| compound | case | method | remark | result |
|---|---|---|---|---|
| H3PO4-mediated Si–N bond cleavage in the Si(OH)3-NHSiH3 cluster model of SiN_x in water | associative pathway, 3 additional explicit waters, etchant concentration 1 mol/L | LC-ωPBE-D3(BJ)/SMD//B3LYP-D4 | this method missed its lab check | Gibbs energy of the reactant complex relative to the separated reactants (25 °C) 26.3 kJ/mol; Gibbs energy of the first transition state relative to the separated reactants (Si-O forms, 25 °C) 43.8 kJ/mol; Gibbs energy of the intermediate relative to the separated reactants (adduct, 25 °C) 1.9 kJ/mol; Gibbs energy of the second transition state relative to the separated reactants (Si-N breaks, 25 °C) 21.9 kJ/mol; Gibbs energy of the product complex relative to the separated reactants (25 °C) -36.2 kJ/mol |
| bare CoSi2(111), ending in a Si-Co-Si trilayer | C atom (bonded to 3 C and N) of intact adsorbed tBuNH2, coverage 0.91 per nm² | RPBE ΔSCF on r2SCAN+rVV10 geometries | its lab check passed, but had no case like this | core-level C 1s binding energy (from the Fermi level, calibrated to one measured line) 286.62 eV |
| substitutionally doped TiO2 (α-PbO2 prototype, 8 formula units) with Mg occupying 1 of the Ti sites and F occupying 2 of the O sites | most stable arrangement identified, cell fully relaxed at 0 GPa | r2SCAN+rVV10 | this method missed its lab check; these methods wrongly put other TiO2 phases below rutile; the α-PbO2-type cell's phonons weren't tested | energy relative to the rutile phase -3.9 meV per formula unit |
| thermal ALD of Ir on Ir(111) from Ir(MeCp)(chd), then HCOOH | doses: 10 Pa for 2 s then 100 Pa for 10 s, with 5 s purges, chd: 1,3-cyclohexadiene | a mean-field microkinetic model on r2SCAN+rVV10//rev-vdW-DF2 (worse than guessing on published processes) | this model missed its lab check; the model has no sink for the precursor's carbon, so any that stays limits growth; no growth of Ir, with solid C favoured; that may be false, as this functional puts deposition too far uphill | net Ir growth per cycle (100 °C) 0.00 atoms/nm²; net Ir growth per cycle (200 °C) 0.00 atoms/nm²; net Ir growth per cycle (300 °C) 0.00 atoms/nm²; net Ir growth per cycle (400 °C) 0.00 atoms/nm² |